Computed values

At the TM level, MgSbSe3 [R-3] (remark: doubtful: it includes the strain energy of another functional's geometry) shows a formation energy of -0.53 eV/atom. According to DFT (LDA), UNiSb2 [P4/nmm] (remark: not the ground state) has a formation energy of -0.28 eV/atom. According to DFT (r2SCAN), CrMo2C2 [R-3m] has a formation energy of -0.04 eV/atom. At the DFT (r2SCAN) level, Sr2GeO4 (strontium orthogermanate) [Ama2] shows a formation energy of -2.72 eV/atom. At the rSCAN level, Bi2RuFeO6 [R-3m] (remark: doubtful: it includes the strain energy of another functional's geometry) shows a formation energy of -1.21 eV/atom. According to DFT (PBEsol), LaYAl2 [Amm2] has a formation energy of -0.35 eV/atom. At the DFT (PBEsol) level, GeSeS [P2/m] shows a formation energy of -0.05 eV/atom. According to DFT (r2SCAN), SrAg2SnS3Se [P1] has a formation energy of -0.86 eV/atom. At the r2SCAN+D3(BJ)-ATM level, Ti2IrAl5 [C2/m] shows a formation energy of -0.46 eV/atom. According to DFT (r2SCAN), hexagonal zirconium(II) oxide has a formation energy of -2.96 eV/atom. According to DFT (PBEsol), Zr3TiIn2C2 [P3m1] has a formation energy of -0.76 eV/atom. At the PET-OMat-S (machine-learned potential) level, CoRhAg14 [Cmmm] shows a formation energy of 0.12 eV/atom. According to rev-vdW-DF2, WTi3S7Te [Pm] has a formation energy of -1.11 eV/atom. According to DFT (r2SCAN), LiSmSe2 [R-3m] has a formation energy of -1.80 eV/atom. According to hybrid DFT (HSE06), In2Al5P6As [R3m] has a formation energy of -0.58 eV/atom. At the DFT (PBEsol) level, NaBrI6 [R-3m] shows a formation energy of -0.59 eV/atom.